Computed values

1. gas-phase dissociative ionization e⁻ + MoOCl(NEt2) → MoOCl⁺ + NEt2 + 2 e⁻: PBE0-D3(BJ)//ωB97X-D3(BJ) (remark: not checked against measurements; a ground state's spin is unsure) Eth (thermochemical, 0 K) 11.63 eV
2. Br⁻ + ZrO⁺ ion-pair channel of gas-phase ZrOBr under electron impact: B2GP-PLYP-D3(BJ)//ωB97X-D3(BJ) (remark: not checked against measurements) Eth (thermochemical, 0 K) 7.77 eV
3. gas-phase dissociative ionization e⁻ + Mo(MeCp)(CO)2(NO) → Mo(MeCp)(CO)(NO)⁺ + CO + 2 e⁻: B2GP-PLYP-D3(BJ)//ωB97X-D3(BJ) (remark: not checked against measurements; the double hybrid and the other functionals disagree; spin-contaminated) Eth (thermochemical, 0 K) 10.16 eV
4. gas-phase dissociative electron attachment e⁻ + GeH2(OMe2) → GeH(OMe2) + H⁻: PBE0-D3(BJ)//ωB97X-D3(BJ) (remark: not checked against measurements) Eth (thermochemical, 0 K) 2.30 eV
5. dissociative electron attachment to gas-phase RhCl(CO)2 yielding Cl⁻ and Rh(CO)2: CCSD(T)//ωB97X-D3(BJ) (remark: not checked against measurements) Eth (thermochemical, 0 K) 0.22 eV
6. dissociative ionization of gaseous TeCl(NCO) into Te(NCO) + Cl⁺ + 2 e⁻ by electron impact: PBE0-D3(BJ)//ωB97X-D3(BJ) (remark: not checked against measurements) Eth (thermochemical, 0 K) 15.55 eV
7. dissociative ionization of gaseous C2H5F into CH3CHF + H⁺ + 2 e⁻ by electron impact, parent molecule: fluoroethane: ωB97M-V//ωB97X-D3(BJ) Eth (thermochemical, 0 K) 17.63 eV
8. gas-phase dissociative electron attachment e⁻ + BBr3(NCMe) → BBr2(NCMe)⁻ + Br, NCMe: acetonitrile: B2GP-PLYP-D3(BJ)//ωB97X-D3(BJ) (remark: not checked against measurements) Eth (thermochemical, 0 K) 1.32 eV
9. the gas-phase dissociative ionization e⁻ + Mo(EtCp) → Mo⁺ + EtCp + 2 e⁻: r²SCAN-D4//ωB97X-D3(BJ) (remark: not checked against measurements) Eth (thermochemical, 0 K) 9.47 eV
10. gas-phase reaction of a free electron with CHF=CH to produce the negative ion CHFC⁻ and one H atom, parent molecule: 2-fluorovinyl radical: r²SCAN-D4//ωB97X-D3(BJ) (remark: not checked against measurements) Eth (thermochemical, 0 K) 2.36 eV
11. gas-phase ion-pair process e⁻ + HfF(OH)3 → HfF(OH)2⁺ + OH⁻ + e⁻: PBE0-D3(BJ)//ωB97X-D3(BJ) (remark: not checked against measurements) Eth (thermochemical, 0 K) 10.85 eV
12. dissociative electron attachment to gas-phase MoI5 yielding I⁻ and MoI4: B2GP-PLYP-D3(BJ)//ωB97X-D3(BJ) (remark: not checked against measurements) Eth (thermochemical, 0 K) -1.76 eV
13. the gas-phase dissociative ionization e⁻ + BCl3(PH3) → BCl3⁺ + PH3 + 2 e⁻: ωB97M-V//ωB97X-D3(BJ) (remark: not checked against measurements) Eth (thermochemical, 0 K) 11.58 eV
14. dissociative ionization of gaseous VO2Br into VOBr + O⁺ + 2 e⁻ by electron impact: r²SCAN-D4//ωB97X-D3(BJ) (remark: not checked against measurements) Eth (thermochemical, 0 K) 19.68 eV
15. gas-phase dissociative electron attachment e⁻ + SiMe3(SMe) → SiMe3 + SMe⁻: B2GP-PLYP-D3(BJ)//ωB97X-D3(BJ) (remark: not checked against measurements) Eth (thermochemical, 0 K) 2.08 eV
16. gas-phase dipolar dissociation e⁻ + Ni(CO)2(N2) → Ni(CO)(N2)⁻ + CO⁺ + e⁻: ωB97M-V//ωB97X-D3(BJ) (remark: not checked against measurements; the double hybrid and the other functionals disagree) Eth (thermochemical, 0 K) 15.12 eV
17. gas-phase dissociative electron attachment e⁻ + SnHEt3 → SnHEt2 + C2H5⁻: r²SCAN-D4//ωB97X-D3(BJ) (remark: not checked against measurements) Eth (thermochemical, 0 K) 2.87 eV
18. gas-phase negative-ion formation process CuS + e⁻ → S + Cu⁻: PBE0-D3(BJ)//ωB97X-D3(BJ) (remark: not checked against measurements) Eth (thermochemical, 0 K) 1.79 eV
19. gas-phase dissociative ionization e⁻ + SiMe3(OiPr) → SiMe2(OiPr) + CH3⁺ + 2 e⁻: B2GP-PLYP-D3(BJ)//ωB97X-D3(BJ) (remark: not checked against measurements) Eth (thermochemical, 0 K) 13.66 eV
20. gas-phase dissociative electron attachment e⁻ + BMe2(NH3) → BMe2⁻ + NH3: ωB97M-V//ωB97X-D3(BJ) (remark: not checked against measurements) Eth (thermochemical, 0 K) 0.73 eV
21. dissociative electron attachment to gas-phase ZrClBr yielding Cl⁻ and ZrBr: CCSD(T)//ωB97X-D3(BJ) (remark: not checked against measurements; a ground state's spin is unsure) Eth (thermochemical, 0 K) 1.92 eV
22. the gas-phase ion-pair formation e⁻ + ZnH(SiMe3) → Zn(SiMe3)⁺ + H⁻ + e⁻: PBE0-D3(BJ)//ωB97X-D3(BJ) (remark: not checked against measurements) Eth (thermochemical, 0 K) 8.38 eV
23. gas-phase dissociative ionization e⁻ + SiH2(NHtBu) → SiH2 + NHtBu⁺ (rearranged) + 2 e⁻: B2GP-PLYP-D3(BJ)//ωB97X-D3(BJ) (remark: not checked against measurements) Eth (thermochemical, 0 K) 8.22 eV
24. gas-phase ion-pair formation e⁻ + SnMe3(NH2) → SnMe2(NH2)⁺ + CH3⁻ + e⁻: PBE0-D3(BJ)//ωB97X-D3(BJ) (remark: not checked against measurements) Eth (thermochemical, 0 K) 9.02 eV
25. dissociative electron attachment to gas-phase AsH3 yielding AsH2⁻ + H: CCSD(T)//ωB97X-D3(BJ) (remark: not checked against measurements) Eth (thermochemical, 0 K) 1.89 eV
26. gas-phase dissociative electron attachment e⁻ + Ir(EtCp) → Ir + EtCp⁻: ωB97M-V//ωB97X-D3(BJ) (remark: not checked against measurements; includes a large, rough spin-orbit shift) Eth (thermochemical, 0 K) 1.24 eV
27. reaction MoO2(OH)(g) + e⁻ → MoO2⁻(g) + OH(g): CCSD(T)//ωB97X-D3(BJ) (remark: not checked against measurements; some of this molecule's thresholds have a large triples correction) Eth (thermochemical, 0 K) 2.87 eV
28. gas-phase ion-pair formation e⁻ + SiCl2(OMe2) → SiCl(OMe2)⁺ + Cl⁻ + e⁻: ωB97M-V//ωB97X-D3(BJ) (remark: not checked against measurements) Eth (thermochemical, 0 K) 6.65 eV
29. gas-phase dissociative electron attachment e⁻ + SnH2Ph → SnHPh + H⁻: CCSD(T)//ωB97X-D3(BJ) (remark: not checked against measurements) Eth (thermochemical, 0 K) 1.17 eV
30. reaction Ga(NH2)(g) + e⁻ → Ga⁺(g) + NH2(g) + 2e⁻: B2GP-PLYP-D3(BJ)//ωB97X-D3(BJ) (remark: not checked against measurements) Eth (thermochemical, 0 K) 9.63 eV
31. gas-phase dissociative ionization e⁻ + Rh(acac)(C2H4)2 → Rh(acac)(C2H4) + C2H4⁺ + 2 e⁻, acac: acetylacetonato: B2GP-PLYP-D3(BJ)//ωB97X-D3(BJ) (remark: not checked against measurements) Eth (thermochemical, 0 K) 12.25 eV
32. gas-phase ion-pair formation e⁻ + Sc(SiMe3)Cl2 → ScCl2⁻ + SiMe3⁺ + e⁻: r²SCAN-D4//ωB97X-D3(BJ) (remark: not checked against measurements) Eth (thermochemical, 0 K) 7.03 eV